Calculated properties

Within r²SCAN, ruthenium at an interstitial site in molybdenum phosphide (space group P-6m2) (remark: not checked against measurements) is found to have a dissolution energy of Ru, referenced to bulk Ru of 5.55 eV.